Calculated properties

Formula  Symmetry  Theory  Result
cubic TcSrO3  -  r2SCAN meta-GGA  calculated band gap 1.51 eV
Nb5TaTe12  C2/m  r2SCAN+rVV10  field gradient Vzz (Ta) -19.9 ×10²¹ V/m²; field gradient's asymmetry (Ta) 0.01; quadrupole coupling size (Ta) 1525 MHz; highest NQR line (Ta) 327 MHz
Au2RhMg5  Pbam  r2SCAN meta-GGA  electrons per atom (filled shells, Rh 4d) 9.0; band centre from the Fermi level (filled shells, Rh 4d) -2.14 eV; electrons per atom (filled shells, Au 5d) 9.8; band centre from the Fermi level (filled shells, Au 5d) -5.26 eV
In4Au3RhBa2  P-4m2  r2SCAN meta-GGA  mean Bader basin volume (Ba) 27.1 Å³; mean Bader basin volume (Rh) 24.7 Å³; mean Bader basin volume (Au) 29.3 Å³; mean Bader basin volume (In) 22.5 Å³
AuBa2As  R3m  r2SCAN+rVV10 shifted to the HSE06 gap  calculated onset above band gap 0.12 eV; onset of direct absorption at 10 per μm 1.48 eV; direct absorption at 589 nm 26 per μm; efficiency of an ideal solar cell 0.5 μm thick by direct absorption 28.8 %
SnPb2F8  C2/m  r2SCAN meta-GGA  electron mass (along b) 0.48 m_e; electron mass (at 3° from c) 1.3 m_e; electron mass (at 3° from the normal to the bc plane) 5.4 m_e
AgSc2Y  Pnma  r2SCAN meta-GGA  interband ε2 (3 eV) 7.4; interband ε2 (5 eV) 4.1
C12H14I6N2  P-1  r2SCAN+rVV10  formation energy -0.08 eV/atom
CuCa4  C2/m  r2SCAN meta-GGA  interband ε2 (3 eV) 2.0; interband ε2 (5 eV) 2.3
NpAc2Cs2S6  C2/m  r2SCAN+rVV10  energy above hull 51 meV/atom; cohesive energy 5.04 eV/atom; density 4.88 g/cm³; formation energy with spin-orbit coupling -2.070 eV/atom
PdZn2Rb3F9  P-3m1  r2SCAN meta-GGA  formation energy -2.58 eV/atom
V8TaHf3  P3m1  r2SCAN meta-GGA  nearest neighbours (V–V) 2.51 Å; nearest neighbours (Hf–V) 2.92 Å; nearest neighbours (Ta–V) 2.94 Å
Pd6Ca5Ge6  Im-3m  r2SCAN meta-GGA  field gradient Vzz (Pd) -6.80 ×10²¹ V/m²; field gradient's asymmetry (Pd) 0.00; quadrupole coupling size (Pd) 109 MHz; highest NQR line (Pd) 32.6 MHz; field gradient Vzz (Ge) -0.27 ×10²¹ V/m²; field gradient's asymmetry (Ge) 0.00
PbPdLi  P6_3/mmc  r2SCAN meta-GGA  interband ε2 (3 eV) 6.8; interband ε2 (5 eV) 5.6
CdTlBr3  Pnma  r2SCAN+rVV10  elastic constant (C11) 32.4 GPa; elastic constant (C12) 22.3 GPa; elastic constant (C13) 21.3 GPa; elastic constant (C22) 44.5 GPa; elastic constant (C23) 20.7 GPa; elastic constant (C33) 42.1 GPa
VTiNaO5  C2/c  r2SCAN meta-GGA  energy above hull 5 meV/atom; cohesive energy 5.89 eV/atom; density 3.38 g/cm³
Ti2CoSr3O9  P-3m1  r2SCAN+U  elastic constant (C11) 345 GPa; elastic constant (C12) 109 GPa; elastic constant (C13) 101 GPa; elastic constant (C33) 349 GPa; elastic constant (C44) 111 GPa; elastic constant (C14) 10.0 GPa
V2HgO2F8  P-1  r2SCAN+rVV10 shifted to the HSE06 gap  refractive index at long wavelengths 1.79; electronic permittivity 3.20; refractive index at 589 nm 1.82; birefringence at long wavelengths 0.191; birefringence at 589 nm 0.202; Abbe number 33
Ag5O10P2  P-1  r2SCAN meta-GGA  electrons per atom (filled shells, Ag 4d) 9.4; band centre from the valence band top (filled shells, Ag 4d) -3.33 eV; electrons per atom (filled shells, P 3p) 1.1; band centre from the valence band top (filled shells, P 3p) -6.16 eV; electrons per atom (filled shells, O 2p) 5.0; band centre from the valence band top (filled shells, O 2p) -3.99 eV
Pr5Sn3  P63/mcm  r2SCAN meta-GGA  shear modulus 32.7 GPa; Young's modulus 81.3 GPa; Poisson ratio 0.25; density 6.67 g/cm³; hydrostatic bulk modulus 52.8 GPa; universal anisotropy index 0.08
UCuSrS4  P2_1/m  HSE06 hybrid DFT  calculated band gap 0.63 eV
Bi2Pd5Sb2  C2/m  r2SCAN meta-GGA  mean Bader charge (Pd) -0.33 e; mean Bader charge (Bi) 0.41 e; mean Bader charge (Sb) 0.41 e
C2H6N4O4PRb  Fdd2  r2SCAN+rVV10  electron mass (along b) 6.8 m_e; electron mass (along a) 11 m_e; electron mass (along c) 28 m_e
AgPd3Fe2  P4/mmm  r2SCAN meta-GGA  states at the Fermi level 0.70 per eV per atom